Calculated properties

ωB97M-V//PBE0-D3(BJ) gives the gas-phase reaction Sb(NEt2)3 + H2O → Sb(NEt2)2(OH) + HNEt2 (remark: not checked against measurements; the barrier from the reactants' complex may be much higher) a ΔH‡ (298 K), one step, relative to separated reactants of 19.2 kJ/mol, a Gibbs free energy of activation at 298 K and 1 bar (one step, relative to separated reactants) of 70 kJ/mol, a Gibbs free energy of activation at 500 K and 1 bar (one step, relative to separated reactants) of 102 kJ/mol and a Gibbs free energy of activation at 700 K and 1 bar (one step, relative to separated reactants) of 134 kJ/mol.
PBE0-D3(BJ)//ωB97X-D3(BJ) predicts that the homogeneous gas reaction in which Rh(CH2CHCH2)(CO)2 oxidatively adds CH3CH2I to afford Rh(CH2CHCH2)(C2H5)I(CO)2 (remark: the same calculation in ωB97M-V missed its lab check on activation energies; backside and radical paths weren't searched) has a ΔH‡(298 K) relative to separated reactants on the singlet surface of 134.9 kJ/mol.
r2SCAN-D4//PBE0-D3(BJ) gives the gas-phase reaction MoI3 + SiH4 → MoHI2 + SiH3I (remark: not checked against measurements; the saddle lies below the separated products; oxidative addition wasn't searched) a ΔH‡ (298 K), one step, relative to separated reactants of 38.5 kJ/mol.
ωB97M(2)//PBE0-D3(BJ) predicts that the gas-phase reaction AsH2(NHMe) → AsH3 + HN=CH2 (remark: not checked against measurements) has a one-step enthalpy of the transition state relative to the reactants at 298 K of 279.4 kJ/mol.
r2SCAN-D4//ωB97X-D3(BJ) predicts that the gas-phase proton-transfer reaction AlH(CH3)2 + N2H4 → Al(NH2NH)(CH3)2 + H2 (remark: the same calculation in ωB97M-V missed its lab check on activation energies) has a ΔH‡(298 K) relative to separated reactants on the singlet surface of -22.6 kJ/mol.
ωB97M(2)//ωB97M-V gives the gas-phase reaction RhCl(PF3)2 + H2 → RhH(PF3)2 + HCl (remark: not checked against measurements; the saddle lies below the separated products; oxidative addition wasn't searched) a ΔH‡ (298 K), one step, relative to separated reactants of 15.5 kJ/mol.
PBE0-D3(BJ)//ωB97X-D3(BJ) gives the gas-phase protolysis Ir(acac)(CO)2 + HN(CH3)2 → Ir(N(CH3)2)(CO)2 + Hacac (Hacac: acetylacetone (enol), acac: acetylacetonate) (remark: the same calculation in ωB97M-V missed its lab check on activation energies; the saddle lies below the separated products; a lower saddle may exist) a ΔH‡(298 K) relative to separated reactants on the singlet surface of 85.5 kJ/mol.
ωB97M-V//ωB97X-D3(BJ) predicts that the gas-phase oxidative addition WCp2 + HCl → WHCp2Cl (remark: this method missed its lab check on activation energies; strong spin-orbit coupling is left out) has a ΔH‡(298 K) relative to separated reactants on the singlet surface of 26.2 kJ/mol.
PBE0-D3(BJ) predicts that the gas-phase reaction CrCp2 + NH3 → CrCp(NH2) + CpH (remark: not checked against measurements; a ground state's spin is unsure; the products need a change of spin; the barrier from the reactants' complex may be much higher) has a ΔH‡ (298 K), one step, relative to separated reactants of 155.3 kJ/mol and an entropy change from separated reactants to the transition state of one step (298 K, 1 bar) of -156 J/(mol K).
PW6B95-D3(BJ)//ωB97X-D3(BJ) predicts that the gas-phase reaction HfCpCl3 + Si(OCH3)(OSiH3)3 → Hf(CH3O)Cl3 + Si(OSiH3)3(cyclo[CHCHCHCHCH]) (second reactant: a molecular model of a methoxy group; surface modeled: silica) (remark: not checked against measurements; another of the model's groups binds in the highest saddle, which may lie too low) has a ΔH‡(298 K) relative to separated reactants on the singlet surface of 133.0 kJ/mol.
r2SCAN-D4//PBE0-D3(BJ) gives the gas-phase reaction ZnHF → Zn + HF (remark: not checked against measurements) a one-step enthalpy of the transition state relative to the reactants at 298 K of 266.0 kJ/mol.
r2SCAN-D4//PBE0-D3(BJ) gives the gas-phase reaction LaEt3 → LaHEt2 + C2H4 (remark: not checked against measurements; the saddle lies below the separated products) a one-step enthalpy of the transition state relative to the reactants at 298 K of 83.9 kJ/mol.
PW6B95-D3(BJ)//ωB97X-D3(BJ) gives the gas-phase proton-transfer reaction NbCl5 + H2O2 → Nb(OOH)Cl4 + HCl (remark: the same calculation in ωB97M-V missed its lab check on activation energies) a ΔH‡(298 K) relative to separated reactants on the singlet surface of 17.6 kJ/mol.
PBE0-D3(BJ)//ωB97M-V gives the gas-phase reaction BH2(NMe2) → BH3 + MeN=CH2 (remark: not checked against measurements; the saddle lies below the separated products) a one-step enthalpy of the transition state relative to the reactants at 298 K of 230.5 kJ/mol.
r2SCAN-D4//PBE0-D3(BJ) predicts that the gas-phase reaction Zn(iBu)Cl → ZnHCl + Me2C=CH2 (remark: not checked against measurements) has a one-step enthalpy of the transition state relative to the reactants at 298 K of 181.8 kJ/mol.
r2SCAN-D4//PBE0-D3(BJ) gives the gas-phase reaction Ge(Me-amd)2 + H2O → Ge(OH)(Me-amd) + HMe-amd (Me-amd: N,N'-dimethylacetamidinato) (remark: not checked against measurements; the barrier from the reactants' complex may be much higher) a ΔH‡ (298 K), one step, relative to separated reactants of 46.4 kJ/mol.
ωB97M(2)//PBE0-D3(BJ) predicts that the gas-phase reaction GaH2(NiPr2) → GaH2(NHiPr) + propene (remark: not checked against measurements) has a one-step enthalpy of the transition state relative to the reactants at 298 K of 294.1 kJ/mol.
ωB97M-V//PBE0-D3(BJ) gives the gas-phase reaction RuI3 + NH3 → RuI2(NH2) + HI (remark: not checked against measurements; the products need a change of spin; the barrier from the reactants' complex may be much higher) a ΔH‡ (298 K), one step, relative to separated reactants of 75.3 kJ/mol, a Gibbs free energy of activation at 298 K and 1 bar (one step, relative to separated reactants) of 115 kJ/mol, a Gibbs free energy of activation at 500 K and 1 bar (one step, relative to separated reactants) of 143 kJ/mol and a Gibbs free energy of activation at 700 K and 1 bar (one step, relative to separated reactants) of 169 kJ/mol.
ωB97M-V//ωB97X-D3(BJ) gives the protonolysis reaction WCl5 + CH3CH(CH3)OH → W(CH3CH(CH3)O)Cl4 + HCl in the gas phase (remark: this method missed its lab check on activation energies; strong spin-orbit coupling is left out) a 298 K activation enthalpy for the doublet channel measured from the separated-reactant asymptote of -22.4 kJ/mol.
ωB97M(2)//PBE0-D3(BJ) predicts that the gas-phase reaction PH2(hmds) → PH + SiMe3(NHSiMe3) (hmds: bis(trimethylsilyl)amido) (remark: not checked against measurements; the products need a change of spin) has a one-step enthalpy of the transition state relative to the reactants at 298 K of 227.2 kJ/mol.
PBE0-D3(BJ) gives the gas-phase reaction Ti(NEtMe)4 + H2S → Ti(NEtMe)3(SH) + HNEtMe (remark: not checked against measurements; a lower saddle may have been missed; the barrier from the reactants' complex may be much higher) a ΔH‡ (298 K), one step, relative to separated reactants of -5.4 kJ/mol and an entropy change from separated reactants to the transition state of one step (298 K, 1 bar) of -168 J/(mol K).
PW6B95-D3(BJ)//ωB97X-D3(BJ) predicts that the gas-phase ligand exchange Ni(CH2CHCH2)Cp + SiH2Cl2 → NiCpCl + SiH2ClCH2CHCH2 (remark: not checked against measurements; spin-contaminated; part of the path wasn't followed, so the barrier may be higher) has a ΔH‡(298 K) relative to separated reactants on the singlet surface of 92.3 kJ/mol.
r2SCAN-D4//PBE0-D3(BJ) gives the gas-phase reaction Si(NMe2)3(OtBu) → Si(NMe2)3(OH) + Me2C=CH2 (remark: not checked against measurements) a one-step enthalpy of the transition state relative to the reactants at 298 K of 213.4 kJ/mol.
r2SCAN-D4//ωB97X-D3(BJ) predicts that the gas-phase oxygen atom transfer reaction MoI4 + N2O → MoOI4 + N2 (remark: the same calculation in ωB97M-V missed its lab check on activation energies; spin-contaminated) has a ΔH‡(298 K) relative to separated reactants on the singlet surface of 110.5 kJ/mol.
PW6B95-D3(BJ)//ωB97X-D3(BJ) predicts that the abstraction SiH2Cl2(g) + CH3(g) → SiH2Cl(g) + CH3Cl(g) (remark: the same calculation in ωB97M-V missed its lab check on activation energies) has a 298 K activation enthalpy for the doublet channel measured from the separated-reactant asymptote of 123.0 kJ/mol.
ωB97M(2)//PBE0-D3(BJ) gives the gas-phase reaction SiMe3(NEt2) + HF → SiMe3F + HNEt2 (remark: not checked against measurements; the barrier from the reactants' complex may be much higher) a ΔH‡ (298 K), one step, relative to separated reactants of 14.1 kJ/mol.
PBE0-D3(BJ) gives the gas-phase reaction Ge(iBu)Cl3 → GeHCl3 + Me2C=CH2 (remark: not checked against measurements) a one-step enthalpy of the transition state relative to the reactants at 298 K of 290.5 kJ/mol and a S_TS − S_reactants at 298 K and 1 bar, single step of -14 J/(mol K).
CCSD(T)//PBE0-D3(BJ) predicts that the gas-phase reaction SiF3N(CH3)2 → CH3NCH2 + SiHF3 (remark: the same calculation in ωB97M-V missed its lab check on main-group barriers) has an Eyring activation enthalpy at 298 K (single step) of 335.4 kJ/mol.
r2SCAN-D4//ωB97X-D3(BJ) gives the gas-phase reaction Mo(CO)5 + Si(NH2)(OSiH3)3 → MoH(NHSi(OSiH3)3)(CO)5 (second reactant: a molecular model of an amino group on oxide; surface modeled: silicon oxynitride) (remark: not checked against measurements) a ΔH‡(298 K) relative to separated reactants on the singlet surface of 76.7 kJ/mol.
PW6B95-D3(BJ)//ωB97X-D3(BJ) gives the homogeneous gas reaction in which Pt(CH3)2(CO)2 oxidatively adds HCl to afford PtH(CH3)2Cl(CO)2 (remark: the same calculation in ωB97M-V missed its lab check on activation energies) a ΔH‡(298 K) relative to separated reactants on the singlet surface of 167.2 kJ/mol.
PBE0-D3(BJ)//ωB97X-D3(BJ) gives the gas-phase reaction SiCl3(CH2CH2CH3) + SiH(OSiH3)3 → Si(OSiH3)3(SiCl2(CH2CH2CH3)) + HCl (second reactant: a molecular model of a hydride; surface modeled: silica) (remark: not checked against measurements) a ΔH‡(298 K) relative to separated reactants on the singlet surface of 212.5 kJ/mol.
PBE0-D3(BJ)//ωB97X-D3(BJ) gives the gas-phase oxidative addition Ru(tmm)(CO)2 + SiH2Cl2 → Ru(SiH2Cl)(tmm)Cl(CO)2 (tmm: trimethylenemethane) (remark: the same calculation in ωB97M-V missed its lab check on activation energies) a ΔH‡(298 K) relative to separated reactants on the singlet surface of -21.2 kJ/mol.